{"formula": "Ta2CS2", "case": "Nb substituting for Ta in a sheet, 1 in 14", "xc": "r2SCAN+D3(BJ)-ATM", "density of states N(E) averaged over approximately E_F ± 0.4 eV [states/eV per atom]": 0.255}
{"formula": "Sc3CoAg2", "sg": "Cmmm", "xc": "r2SCAN+rVV10", "density of states N(E) averaged over approximately E_F ± 0.4 eV [states/eV per atom]": 0.705}
{"formula": "La2Pt2Ge3", "sg": "P21/m", "xc": "HSE12s", "density of states N(E) averaged over approximately E_F ± 0.4 eV [states/eV per atom]": 0.300}
{"formula": "La2Pd4InGe3", "sg": "P-4m2", "case": "neutral vacant Ge site (Vac_Ge) (4-fold site), 30-atom cell", "xc": "r²SCAN", "density of states N(E) averaged over approximately E_F ± 0.4 eV [states/eV per atom]": 0.625}
{"formula": "HfFe4Al8", "sg": "I4/mmm", "xc": "BEEF-vdW", "density of states N(E) averaged over approximately E_F ± 0.4 eV [states/eV per atom]": 0.517, "spin polarisation in the vicinity of the Fermi level [%]": -20.41, "maximum atom-resolved spin moment [Bohr magnetons]": 1.308}
{"formula": "V7Rh", "sg": "Im-3m", "xc": "HSE12", "density of states N(E) averaged over approximately E_F ± 0.4 eV [states/eV per atom]": 0.844}
{"formula": "Nb4Cu8Al3Ga", "sg": "I4/mmm", "xc": "BEEF-vdW", "density of states N(E) averaged over approximately E_F ± 0.4 eV [states/eV per atom]": 0.547, "NbCu2Al–NbCu2Ga mixing energy (P4/mmm endmembers as reference) [meV/atom]": 0.583}
{"formula": "AuAgIn4", "sg": "P4/mmm", "case": "neutral vacant Au site (Vac_Au), 24-atom cell", "xc": "rev-vdW-DF2", "density of states N(E) averaged over approximately E_F ± 0.4 eV [states/eV per atom]": 0.383}
{"formula": "La2Ni3AuAs4", "sg": "P-4m2", "xc": "GGA-PBEsol", "density of states N(E) averaged over approximately E_F ± 0.4 eV [states/eV per atom]": 0.444}
{"formula": "B2 PdAl", "xc": "SOGGA11", "density of states N(E) averaged over approximately E_F ± 0.4 eV [states/eV per atom]": 0.345}
{"formula": "Sr4CaB3N6", "sg": "Im-3m", "case": "substitutional C impurity at the N site (C_N), 1 in 12", "xc": "MS-B86bl", "density of states N(E) averaged over approximately E_F ± 0.4 eV [states/eV per atom]": 0.298}
{"formula": "La2Rh3Zn", "sg": "P63/mmc", "xc": "rev-vdW-DF2", "density of states N(E) averaged over approximately E_F ± 0.4 eV [states/eV per atom]": 0.605}
{"formula": "Ti6N", "sg": "C2/m", "case": "Hf substituting for Ti, 1 in 24", "xc": "HSE", "density of states N(E) averaged over approximately E_F ± 0.4 eV [states/eV per atom]": 0.484}
{"formula": "Fe13Ir3", "sg": "P4/mmm", "xc": "LDA", "density of states N(E) averaged over approximately E_F ± 0.4 eV [states/eV per atom]": 0.979, "spin polarisation in the vicinity of the Fermi level [%]": 3.48, "maximum atom-resolved spin moment [Bohr magnetons]": 2.562}
{"formula": "La6PtSe3S2", "sg": "P-1", "xc": "HSE", "density of states N(E) averaged over approximately E_F ± 0.4 eV [states/eV per atom]": 0.454}
{"formula": "CrSi4P4", "sg": "P1", "xc": "GGA-PBEsol", "density of states N(E) averaged over approximately E_F ± 0.4 eV [states/eV per atom]": 0.225, "maximum atom-resolved spin moment [Bohr magnetons]": 1.792}
{"formula": "CrMo2CN2", "sg": "P-6m2", "case": "substitutional P impurity at the N site (P_N), 1 in 8", "xc": "HSE", "density of states N(E) averaged over approximately E_F ± 0.4 eV [states/eV per atom]": 0.189, "spin polarisation in the vicinity of the Fermi level [%]": 3.23, "net spin magnetic moment per cell [Bohr magnetons]": 8.41, "maximum atom-resolved spin moment [Bohr magnetons]": 2.558}
{"formula": "NiBi2", "sg": "Pa-3", "xc": "vdW-DF3-opt1", "density of states N(E) averaged over approximately E_F ± 0.4 eV [states/eV per atom]": 0.572}
{"formula": "CrGeO4", "sg": "I41md", "case": "neutral antisite Ge on the Cr sublattice (Ge_Cr), 36-atom cell", "xc": "r²SCAN", "density of states N(E) averaged over approximately E_F ± 0.4 eV [states/eV per atom]": 0.146, "spin polarisation in the vicinity of the Fermi level [%]": 98.81, "net spin magnetic moment per cell [Bohr magnetons]": 10, "maximum atom-resolved spin moment [Bohr magnetons]": 1.912}
{"formula": "ZrInSn", "sg": "Cmcm", "case": "neutral Zr vacancy, 36-atom cell", "xc": "r²SCAN", "density of states N(E) averaged over approximately E_F ± 0.4 eV [states/eV per atom]": 0.446}
{"formula": "Y2SiSe", "sg": "P4/mmm", "case": "neutral B at an interstitial site (B_i), 32-atom cell", "xc": "HSE", "density of states N(E) averaged over approximately E_F ± 0.4 eV [states/eV per atom]": 0.204}
{"formula": "MAX-phase Ti2GaN", "xc": "optB88-vdW", "density of states N(E) averaged over approximately E_F ± 0.4 eV [states/eV per atom]": 0.437}
{"formula": "Nb4AlB", "sg": "P4/mcc", "xc": "HSEsol", "density of states N(E) averaged over approximately E_F ± 0.4 eV [states/eV per atom]": 0.437}
{"formula": "In4Au3SnBi", "sg": "P3m1", "xc": "LDA", "density of states N(E) averaged over approximately E_F ± 0.4 eV [states/eV per atom]": 0.376}